r2SCAN with semicore states gives the 24 Ga atoms in InGaZnO4 (amorphous, low density, 5.53 g/cm³) (quenched sample no. 8, free of defects) (remark: such values missed their lab check; a learned potential made the glass) a ⁷¹Ga C_Q magnitude averaged over all sites of 17.6 MHz, a mean gallium-71 quadrupolar coupling magnitude C_Q for the 20 atoms with 4 oxygen nearest neighbours of 17.4 MHz and a mean gallium-71 quadrupolar coupling magnitude C_Q for the 4 atoms with 5 oxygen nearest neighbours of 18.3 MHz.
r2SCAN ΔSCF gives N on O's site next to S on O's site in alpha-quartz SiO2 [P3221] (charge -1, atom: Si with 1 N at 1.61 Å, 2 O at 1.65 to 1.66 Å and 1 S at 2.14 Å, 1.6 Å from the defect) (remark: such values missed their lab check; the frozen core may make Si's shifts 10 to 20% too large) an E_B(Si 2p) − E_B(Si 2p, perfect crystal) of -2.65 eV, an initial-state term of ΔE_B(Si 2p) (defective minus perfect crystal) of -2.06 eV and a final-state contribution to the Si 2p core-level shift relative to the perfect crystal of -0.59 eV.